Calculated properties

| Compound | Symmetry | Theory | Remark | Net moment [μB/atom] |
|---|---|---|---|---|
| indium fluoride InF₃ | R-3c, No. 167 | r2SCAN+rVV10 | - | 0.00 |
| Na3TmHg2Pb2 | P4/mmm | r2SCAN | 4f moments left out | 0.00 |
| Na5LiSn2 | I-42d | r2SCAN | - | 0.00 |
| Li-Au-Bi compound LiAu₃Bi₂ | R-3m, No. 166 | r2SCAN | - | 0.00 |
| B2 TaRu | - | r2SCAN | - | 0.27 |
| magnesium boride Mg₂B | Pnma, No. 62 | PBEsol | - | 0.00 |
| Li7Pb2 | P-3m1 | r2SCAN | - | 0.00 |
| Ba-Ga compound BaGa₇ | P4/mmm, No. 123 | r2SCAN | - | 0.00 |
| InSeBr | P2₁/m, No. 11 | r2SCAN+rVV10 | - | 0.00 |
| tin sulfide SnS₂ | I4₁/amd, No. 141 | r2SCAN+rVV10 | - | 0.00 |
| strontium thallium germanide Sr₃Tl₂Ge | Cmcm, No. 63 | r2SCAN+rVV10 | - | 0.00 |
| titanium osmium antimonide Ti₁₄OsSb | Pm-3m, No. 221 | r2SCAN | - | 0.13 |